detachment of one carbon atom from a C4* star to form CCC* and C* on Mo(321), star-C4: three bare carbon atoms around a fourth; harmonic transition-state theory on rev-vdW-DF2 (remark: this method missed its lab check on barriers); log10 of the forward rate coefficient in s⁻¹ at 200 °C 11.4; log10 of the forward rate coefficient in s⁻¹ at 300 °C 11.8; log10 of the forward rate coefficient in s⁻¹ at 400 °C 12.0; common logarithm of the rate constant of the back reaction in s⁻¹ per site, at 300 °C and unit coverages -0.3
alpha-BeO, vanadium incorporated on the Be sublattice; r2SCAN with HSE06 band edges (remark: less sure for a partly filled d or f shell; an unsure finite-size correction; the host's gap may be too narrow; this method missed its lab check); (3+/2+) level relative to the valence band maximum 1.09 eV; (3+/2+) level's depth below the conduction band minimum 8.47 eV
SiC (P63mc), Ti on Si's site at the stacking fault (4,1) on (0001), 4H polytype, Zhdanov numbers counted towards the Si face, charge 0; HSE06 on r2SCAN geometries (VASP) (remark: not checked against measurements); E_seg (site nearest the SF plane vs. bulk k site, negative = bound) 0.085 eV; ΔE_seg (most stable site near the fault vs. bulk cubic site, < 0 if bound) 0.006 eV
α-cristobalite SiO2(101) with 4.9 Q3 silanols (single Si-OH) per nm², reaction O-SiH(NMe2)2* + H2O → O-SiH(NMe2)(OH)* + HNMe2 (co-reactant's ligand exchange; following O-H* + SiH(NMe2)3 → O-SiH(NMe2)2* + HNMe2; the grafted Si is bonded to one O of the surface), 1.63 nm² surface cell; ωB97M-V//r2SCAN+rVV10 (remark: not checked against measurements; other bonds change too; the by-product is still bonded); reaction energy from separated reactants to adsorbed products, before desorption -0.35 eV; E_des of the gaseous product -0.05 eV
[Ni(OH)3(H2O)3]⁻ in aqueous solution, distorted octahedral, triplet; B3LYP-D4/C-PCM with no outer waters; r(O–H) for the most positive H 0.970 Å; ZPVE 288.6 kJ mol⁻¹; Ni coordination number 6
SiO2 on Si3N4, N atom (bonded to 3 Si at 1.70 to 1.71 Å; 3.3 Å from the defect's centre; 5.6 Å into the amorphous Si3N4 from the interface) at a Si dangling bond (backed by three N) (charge -1; 6.9 Å into the amorphous Si3N4 from the interface) in a stack; r2SCAN ΔSCF on HSE06 geometries (remark: atoms' shifts narrowly missed their lab check; one small model of the interface); change in the same atom's N 1s binding energy on introducing the defect -0.63 eV
the asymmetric 52.2° grain boundary (3 -4 0)/(2 -11 10) (Σ75) in bcc Ta; RPBE (remark: not checked against measurements; may depend on the cell's size); excess energy of the grain boundary per unit area 1.2 J m⁻²
Ir (#225), W diffusing by the vacancy mechanism, substituting for Ir, as a complex with a vacant Ir site; r2SCAN (remark: this method missed its lab check on differences between solutes); diffusion activation energy at the equilibrium vacancy concentration 4.85 eV; extrinsic diffusion activation energy (fixed vacancy concentration) 3.19 eV
N vacancy close to the SiO2/GaN interface for the two polar orientations of GaN, d = 3.9 Å from interface 1 into GaN, (0001) Ga-face of GaN abutting SiO2, NN: 4 Ga; HSE06 (remark: one site in one model; this method missed its lab check); ε(+1/0) − E_VBM, GaN 2.89 eV; E_c − E(+1/0), GaN 0.32 eV; thermodynamic charge-state transition energy (+1/0) measured from the valence band top of amorphous SiO2 3.92 eV; conduction band minimum of amorphous SiO2 minus the (+1/0) charge transition level 3.56 eV; ε(0/-1) − E_VBM, GaN 2.94 eV; E_c − E(0/-1), GaN 0.27 eV
H2S adsorption on the bare tetragonal-phase SrTiO3(001) slab, SrO termination, coverage 0.83 per nm², reacted: split into SH (on Sr) and H (on O), 1 S-H bond opened; RPBE-D3//r2SCAN+rVV10 (remark: not checked against measurements; the real surface's reconstruction is left out; other products may be lower); energy change on reactive adsorption of the gas-phase molecule (negative if exothermic) -1.94 eV
HNMe2 adsorbed on Ge(100)-(2×1), with one H on each dimer atom, undissociated, 0.78 molecules/nm²; HSE06-D3//r2SCAN+rVV10 (remark: not checked against measurements); energy of adsorption, negative when adsorption is favorable -0.34 eV
InGaZnO4 (amorphous, quench rate = 270 K/ps), O atom (bonded to 1 In and 3 Zn; 2.67 Å from the defect) at an O vacancy holding two H (charge 0; as two H on metals; the missing O was bonded to 1 In, 1 Ga and 2 Zn; nearest metals Ga at 1.8 Å, Zn at 2.0 Å, In at 2.2 Å, Zn at 2.3 Å and In at 3.6 Å); HSE06 on r2SCAN geometries (remark: such values missed their lab check; a learned potential made the glass); NQCC C_Q for ¹⁷O 1.25 MHz
gaseous CrO2, name: chromium dioxide; ωB97M-V//ωB97X-D3(BJ) (remark: the singlet is spin-contaminated, so the true gap is probably about twice this); singlet energy relative to the triplet (without ZPE) 0.42 eV
one hydrogen atom introduced into the amorphous WN structure, one cell, most stable site, distances to neighboring N atoms 1.03, 2.33 and 2.40 Å, without ZPE correction; PBEsol on rescaled r2SCAN geometries (remark: not checked against measurements; a learned potential made the glass); energy of solution per solute atom at the most favorable site with respect to gas-phase H2 -0.45 eV
formation of TiBr3* and HBr* from TiBr4* and H* on the Si-terminated (021) surface of C49-TiSi2 (lattice constants a < c < b); harmonic transition-state theory on RPBE//rev-vdW-DF2 (remark: probably too high; only an estimate, as no saddle converged); log10 of the forward rate constant in s⁻¹ at 200 °C, per site at unit coverages 3.7; log10 of the forward rate constant in s⁻¹ at 300 °C, per site at unit coverages 5.4; log10 of the forward rate constant in s⁻¹ at 400 °C, per site at unit coverages 6.6
gas-phase ion-pair formation e⁻ + MgCl(OSiMe3) → MgCl⁻ + OSiMe3⁺ (rearranged) + e⁻; B2GP-PLYP-D3(BJ)//ωB97X-D3(BJ) (remark: not checked against measurements); thermochemical onset at 0 K 9.40 eV
VSi2 (P6222), slip by 1/3[11-20] on (0001), between atomic planes 2.11 Å apart; RPBE on r2SCAN geometries (remark: not checked against measurements); unstable stacking energy, atoms relaxed only perpendicular to the fault plane 2009 mJ/m²
an O vacancy with added 2 H near the interface of amorphous Al2O3 on amorphous InGaZnO4, 1.4 Å into the amorphous Al2O3 from interface 2; r2SCAN (remark: one site in one model; one charge is only metastable; the passivant doesn't stay bonded at the defect; includes a wider rearrangement of the stack; an unsure charge correction; the same calculation in HSE06 missed its lab check); thermodynamic charge-state transition energy (+4/+2) measured from the valence band top of amorphous InGaZnO4 1.55 eV
Ga1 N1, N(i) defect, charge 0, spin 1/2, about Cs symmetry, nucleus: N with 1 N at 1.34 Å and 2 Ga at 1.89 Å, part of the defect, 1.34 Å from the atom with the most spin; HSE06; principal component of A(¹⁴N) with the smallest absolute value -8.97 MHz; principal component of A(¹⁴N) with the second-largest magnitude -9.31 MHz; largest-magnitude principal value of the ¹⁴N hyperfine tensor 26.7 MHz; core contribution to A_iso(¹⁴N) -11.0 MHz
WO2F2* → WO2F* + F* on W(110); harmonic transition-state theory on optB88-vdW//rev-vdW-DF2 (remark: the same calculation in rev-vdW-DF2 missed its lab check on barriers); log10 of the forward rate coefficient in s⁻¹ at 200 °C 5.1; log10 of the forward rate coefficient in s⁻¹ at 300 °C 6.5; log10 of the forward rate coefficient in s⁻¹ at 400 °C 7.5; common logarithm of the rate constant of the back reaction in s⁻¹ per site, at 300 °C and unit coverages 4.8; log10 of the probability of reaction per surface impingement from the gas at 300 °C 0.0
Bi ad-cluster of 5 atoms on Si(111) with full H termination, one H to each top Si atom, lowest-energy 3D or upright configuration; r2SCAN+rVV10; minimum Bi-Bi interatomic distance in the cluster 2.96 Å; shortest interatomic distance to H in the surface 3.07 Å; sum of the Bader charges of the cluster atoms 0.12 e; cluster net spin magnetic moment from Hirshfeld analysis 0.9 μ_B; adhesion energy of the cluster to the support, without cluster relaxation energy (positive = attractive) 0.59 eV
reaction AlH(N(CH3)2)2* → Al(N(CH3)2)2* + H* on Al-terminated Al3Ta(110); harmonic transition-state theory on r2SCAN+rVV10//rev-vdW-DF2 (remark: the same calculation in rev-vdW-DF2 missed its lab check on barriers; no saddle was found on the path); log10 of the forward rate coefficient in s⁻¹ at 200 °C 5.1; log10 of the forward rate coefficient in s⁻¹ at 300 °C 6.7; log10 of the forward rate coefficient in s⁻¹ at 400 °C 7.8; log10 of the probability of reaction per surface impingement from the gas at 300 °C 0.0
one Xe atom on free-standing graphene with a six-atom hole (one ring) whose 6 rim atoms each carry one H; transition-state theory on HSE06-D3(BJ) on r2SCAN+rVV10 geometries (remark: not checked against measurements; rough, by a factor of ten or more; no tunnelling); base-10 logarithm of the membrane-crossing rate per opening in s⁻¹ from the gas phase at 1 bar and 25 °C -66.3; base-10 logarithm of the membrane-crossing rate per opening in s⁻¹ from the gas phase at 1 bar and 400 °C -26.2
anatase TiO2 with 2 Bi for Ti and 1 O vacancy in 12 formula units, lowest arrangement found, stress-free, space group P1, the ideal anatase cell's axes a ≤ b; PBEsol on r2SCAN+rVV10 geometries (remark: not checked against measurements; the anatase cell is partly reconstructed); site-averaged aa component of the Bi Born effective charge tensor 4.34 e; mean Born effective charge Z*_bb of Bi 4.53 e; site-averaged BEC of Bi along c 4.95 e; site-averaged aa component of the Ti Born effective charge tensor 5.66 e; mean Born effective charge Z*_bb of Ti 5.86 e; site-averaged BEC of Ti along c 5.18 e